First-principles data

formula; functional; remark; reaction threshold energy from thermochemistry at 0 K [eV]
the gas-phase dissociative ionization e⁻ + GaMe(OH) → GaMe + OH⁺ + 2 e⁻; r2SCAN-D4//ωB97X-D3(BJ); not checked against measurements; 16.04